First-principles data

NiAuIn (space group No. 156); DFT (PBEsol); DOS near E_F (about ±0.2 eV) 0.510 states/eV per atom
α-MnS (space group Fm-3m); DFT (PBE) (remark: not the ground state); DOS near E_F (about ±0.2 eV) 0.526 states/eV per atom; Fermi-surface average of v_F 5.456 10⁵ m/s; spin polarization near E_F -5.47 %; max. atomic spin moment m_s 4.078 Bohr magnetons; product of resistivity and electron mean free path, averaged over directions 10.85 10⁻¹⁶ Ω m² [experiment: ordered moment = 5 μB (α, for Mn, low temperature, neutron diffraction)]
Mg2ScPO2 (space group No. 139), under 8 GPa pressure; r²SCAN+rVV10; DOS near E_F (about ±0.2 eV) 0.015 states/eV per atom
HfPdSe4 (space group No. 10), with the lattice vectors of HfPdTe4; rVV10; DOS near E_F (about ±0.2 eV) 0.338 states/eV per atom
WC-type MoP, +2.4% equibiaxial strain in (0001); DFT (PBEsol); DOS near E_F (about ±0.2 eV) 0.452 states/eV per atom; Fermi-surface average of v_F 5.562 10⁵ m/s; strain energy per atom 19.14 meV per atom; average in-plane stress (tensile positive) 8.788 GPa
NbWO4 (space group No. 65); WC; DOS near E_F (about ±0.2 eV) 0.473 states/eV per atom
TiAl (space group No. 156); DFT (PBE); DOS near E_F (about ±0.2 eV) 0.879 states/eV per atom
TiPtS2Se2 (space group No. 164), +1% equibiaxial strain in (0001); r²SCAN+rVV10 (remark: doubtful); DOS near E_F (about ±0.2 eV) 0.264 states/eV per atom
VMo2S6, isolated sheet, with the lattice vectors of VSn2S6; DFT (PBE); DOS near E_F (about ±0.2 eV) 0.600 states/eV per atom; spin polarization near E_F 34.31 %; max. atomic spin moment m_s 1.200 Bohr magnetons
Nb2Ti3N5 (space group No. 139); r2SCAN meta-GGA; DOS near E_F (about ±0.2 eV) 0.438 states/eV per atom
NiFe (space group C2/m), -3% uniaxial strain along [010]; DFT (PBE); DOS near E_F (about ±0.2 eV) 0.969 states/eV per atom; Fermi-surface average of v_F 2.709 10⁵ m/s; spin polarization near E_F -60.97 %; max. atomic spin moment m_s 2.584 Bohr magnetons; strain energy per atom 9.125 meV per atom; stress along the uniaxial loading direction (positive for tension) -8.735 GPa [experiment: unstrained Fe0.5Ni0.5 (alloy, Fm-3m): ordered moment = 2.6 μB (for Fe, neutron diffraction and magnetometry)]
CuPt7 (space group Fm-3m); DFT (PBEsol); DOS near E_F (about ±0.2 eV) 1.198 states/eV per atom
Hf2TiCN2 (space group No. 44); PW91; DOS near E_F (about ±0.2 eV) 0.322 states/eV per atom
LiNiSn2 (space group No. 164); DFT-LDA; DOS near E_F (about ±0.2 eV) 0.460 states/eV per atom; Fermi-surface average of v_F 7.046 10⁵ m/s
PtNi3Si4 (space group No. 6); r2SCAN meta-GGA; DOS near E_F (about ±0.2 eV) 0.259 states/eV per atom
Ta3Ge (space group Pm-3n), on the lattice of V3Ge; DFT (PBE); DOS near E_F (about ±0.2 eV) 0.909 states/eV per atom
Ru7Ni3 (space group No. 38), biaxially strained by +1.6% in the (100) plane, cell otherwise fixed; r2SCAN meta-GGA; DOS near E_F (about ±0.2 eV) 1.114 states/eV per atom; strain energy per atom 13.37 meV per atom; average in-plane stress (tensile positive) 10.25 GPa
Ag2Cu3InSn2 (space group No. 6), shear strain of +3% between the [001] and [010] directions; WC; DOS near E_F (about ±0.2 eV) 0.330 states/eV per atom
Hf2Zr3N5 (space group C2/m), +1.2% biaxial strain in the (010) plane; DFT (PBEsol); DOS near E_F (about ±0.2 eV) 0.324 states/eV per atom; strain energy per atom 5.142 meV per atom; average in-plane stress (tensile positive) 6.003 GPa
CrFeBi2 (space group P-3m1); DFT (PBE); DOS near E_F (about ±0.2 eV) 1.273 states/eV per atom; Fermi-surface average of v_F 2.662 10⁵ m/s; spin polarization near E_F -46.51 %; max. atomic spin moment m_s 2.916 Bohr magnetons
Ta3Mo5 (space group No. 47), biaxially strained by +3% in the (010) plane, cell otherwise fixed; r2SCAN meta-GGA; DOS near E_F (about ±0.2 eV) 0.596 states/eV per atom; strain energy per atom 45.88 meV per atom; average in-plane stress (tensile positive) 14.19 GPa
NbSi (space group No. 65); TPSS; DOS near E_F (about ±0.2 eV) 0.514 states/eV per atom; Fermi-surface average of v_F 7.253 10⁵ m/s
MgAg3 (space group Pm-3m), on the lattice of MgPd3; r2SCAN meta-GGA; DOS near E_F (about ±0.2 eV) 0.249 states/eV per atom; Fermi-surface average of v_F 12.89 10⁵ m/s
ThBi2 (space group No. 129), under 4 GPa pressure; BLYP; DOS near E_F (about ±0.2 eV) 0.404 states/eV per atom